## Ce1 Mn2 O8 U1 (space group #82)
r2SCAN+U results
mean net atomic charge of Ce from Bader analysis: 2.46 e
mean net atomic charge of Mn from Bader analysis: 1.83 e
mean net atomic charge of U from Bader analysis: 3.07 e
mean net atomic charge of O from Bader analysis: -1.15 e

## In3 Pd6 Zn1 (space group #11)
DFT (r2SCAN) results
mean net atomic charge of Pd from Bader analysis: -0.43 e
mean net atomic charge of Zn from Bader analysis: 0.45 e
mean net atomic charge of In from Bader analysis: 0.71 e

## Ca1 In1 Mg1 Pt1 (space group #38)
DFT (r2SCAN) results
mean net atomic charge of Ca from Bader analysis: 1.37 e
mean net atomic charge of Mg from Bader analysis: 1.42 e
mean net atomic charge of Pt from Bader analysis: -2.36 e
mean net atomic charge of In from Bader analysis: -0.42 e

## Ag2 Hg7 I6 P8 (space group #12)
r2SCAN+rVV10 results
mean net atomic charge of Ag from Bader analysis: 0.37 e
mean net atomic charge of Hg from Bader analysis: 0.33 e
mean net atomic charge of P from Bader analysis: -0.05 e
mean net atomic charge of I from Bader analysis: -0.43 e

## In5 Zn1 Zr2 (space group #55)
DFT (r2SCAN) results
mean net atomic charge of Zr from Bader analysis: 1.16 e
mean net atomic charge of Zn from Bader analysis: -0.31 e
mean net atomic charge of In from Bader analysis: -0.40 e

## Fe5 Ta1 (space group #65)
DFT (r2SCAN) results
mean net atomic charge of Ta from Bader analysis: 0.85 e
mean net atomic charge of Fe from Bader analysis: -0.17 e

## Ti4ZnGa11 (space group P4mm)
DFT (r2SCAN) results
mean net atomic charge of Ti from Bader analysis: 1.19 e
mean net atomic charge of Zn from Bader analysis: -0.28 e
mean net atomic charge of Ga from Bader analysis: -0.41 e

## Ba1 La1 Pt10 (space group #47)
DFT (r2SCAN) results
mean net atomic charge of Ba from Bader analysis: 1.36 e
mean net atomic charge of La from Bader analysis: 1.81 e
mean net atomic charge of Pt from Bader analysis: -0.32 e